DFT results

Ga3BPAs2Sb (P1, #1) | PET-OMAD-S (machine-learned potential) | K0: 76 GPa
C18H4Cl4As4S4 (P-1), +1.5% uniaxial strain along [001] | rVV10 | electron effective mass: 2.02 m₀
CsO2I (C2/c, #15) | DFT (PBEsol) (remark: doubtful) | electron effective mass: 1.71 m₀
C16H22Br6F2N2Pb (P-1, #2) | DFT (LDA) | Hill-averaged shear modulus GH: 4.57 GPa | modulus of elasticity (Hill average): 12.39 GPa | Poisson's ratio (Hill): 0.354